DFT results

Compound	Symmetry	Case	Functional	Remark	Result
MnAl	Pmma	(100) surface, 14.9 Å film	PBEsol+DMFT	-	maximum PM-phase persistent d-shell moment 2.849 μB; largest instantaneous d-shell magnetic moment 3.170 μB
cubic Al₇Cu	Fm3̄m	neutral copper-on-aluminum antisite defect (Cu_{Al}) (next to 10 Al and 2 Cu), 64-atom cell, Al-rich	PBEsol	-	formation energy 0.05 eV
Ir₈Ru	-	film with its surfaces parallel to the (110) planes, about 12 Å thick ({100} on the underlying cubic axes), with Ni for the outermost Ir	HSE06	-	calculated E_g 0.00 eV
tetragonal Ag₈Cr	I4/mmm	(001) facet, 8.1 Å film	r2SCAN	-	net spin moment 0.53 μB per atom
SrPtZn	-	(10-10) film, about 12 Å thick (on the ordered crystal's own axes)	r2SCAN	-	work function 2.26 eV
CrCs₂F₆	-	film with its surfaces parallel to the (110) planes, about 13 Å thick, with Br for the outermost F	HSE06	-	net spin moment 0.27 μB per atom
orthorhombic FrHPo	Amm2	-	HISS	-	calculated E_g 0.00 eV
trigonal Sn₂Hf₂S₃Se₅	P3m1	neutral hafnium self-interstitial (Hfᵢ), 36-atom cell, from the pure elements	rev-vdW-DF2	-	formation energy -2.40 eV
tetragonal ZnAgHf	P4/nmm	(100) facet, 7.8 Å film	r2SCAN	-	density of states N(E) averaged over approximately E_F ± 0.2 eV 0.798 states/eV per atom
tetragonal TiLaPO	P4/nmm	arsenic substituting for phosphorus (As_{P}), 1 in 8	r2SCAN+SOC	-	density of states N(E) averaged over approximately E_F ± 0.4 eV 0.460 states/eV per atom
hexagonal Ni₃Pd₃Ge₂Si	P6̄2m	(101̄0) facet, 16.1 Å film	PBEsol	-	specific surface energy 1.72 J m-2
Fe3PtNi3	I4mm	(100) surface, 6.4 Å film	HSE06	doubtful: it includes the strain energy of another functional's geometry	specific surface energy 1.97 J m-2
tetragonal AlCoY₂	P4/mmm	(110) facet, 4.8 Å film	r2SCAN	-	work function 3.12 eV
La2NiAu2	C2/m	(010) surface, 6.0 Å film	HSE06	doubtful: it includes the strain energy of another functional's geometry	specific surface energy 1.05 J m-2
monoclinic ZrMgNa₂Se₄	P2/m	-	r2SCAN	-	heat of formation -1.52 eV atom⁻¹
Sc5IrNi4	P4/mmm	(110) surface, 4.4 Å film	vdW-DF2	-	calculated E_g 0.00 eV
triclinic NaTePO₅	P1̄	fluorine substituting for oxygen (F_{O}) (site 5 of 5), 1 in 20	HSE06	-	cell parameter a 5.835 angstrom; cell parameter along the b axis 6.660 angstrom; lattice parameter c 6.848 angstrom; average distance from the dopant site to its nearest neighbor 1.604 angstrom; per-atom volume change ΔV/V_0 2.245 %
C11b AlCr₂	-	-	rev-vdW-DF2	-	density of states N(E) averaged over approximately E_F ± 0.4 eV 0.789 states/eV per atom
Ti4Mo	I4/m	(100) surface, 3.6 Å film	r2SCAN+rVV10	-	specific surface energy 2.55 J m-2
monoclinic Sn₂Au₂Sr	P2₁/m	(010) facet, 6.9 Å film	HSE06	doubtful: it includes the strain energy of another functional's geometry	specific surface energy 0.71 J m-2
orthorhombic Ni₃Ir₂CoGeSi₅	Pmm2	-	r2SCAN	-	density 9.343 g/cc; mean NN distance 2.334 angstrom; cell parameter a 2.909 angstrom; cell parameter along the b axis 3.468 angstrom; lattice parameter c 14.66 angstrom; average distance from Co to its 6 nearest neighbors 2.419 angstrom
CaAg6Ga4	P-6m2	-	PBEsol+D3(BJ)	-	density of states N(E) averaged over approximately E_F ± 0.4 eV 0.350 states/eV per atom
monoclinic Ni₃NbTi₄Ge₄	Pm	neutral nickel vacancy defect (Vac_{Ni}) (3-fold site), 24-atom cell, from the pure elements	mBEEF	doubtful: it includes the strain energy of another functional's geometry	formation energy 2.10 eV
monoclinic Ru₃Cu₂O₈	C2/m	-	r2SCAN+rVV10	-	mean atomic volume 10.6 Å³/atom